r2SCAN run on CoNiCu5 (No. 15) (remark: doubtful) finished: ΔH_mix relative to Co2Cu5 (Immm) and Ni2Cu5 (Immm) = -6.025 meV atom⁻¹